Calculated properties

orthorhombic La3YBi2Sb2 (space group Cmmm) | HSE06 (remark: doubtful: it includes the strain energy of another functional's geometry) | energy of mixing from La3YSb4 and La3YBi4 in the Cmmm structure 5.489 meV/atom